Within r²SCAN, rubidium on the potassium site in Br1 K1 O3 (R3m) (on 1 of 7 sublattice sites) is found to have a substitutional energy of 0.0 eV. Within r²SCAN+rVV10, the (110) surface of rock-salt BaTe (Fm-3m) (12.5 Å film) is found to have a CBM depth below vacuum of 2.5 eV. As measured, BaTe (cubic, Fm-3m) has an electron affinity of 1.43 eV (298 K). Within GGA-PBE, neutral aluminum on the yttrium site (AlY) in LaYAl$_{2}$O$_{6}$ (R32) (40-atom cell, from the pure elements) (remark: doubtful: it includes the strain energy of another functional's geometry) is found to have a formation enthalpy of 4.0 eV. The (100) facet of Ga$_{5}$P$_{2}$As$_{3}$ (Imm2) (5.9 Å film) was studied in HSE06@PBE, where its CBM depth below vacuum equals 4.7 eV.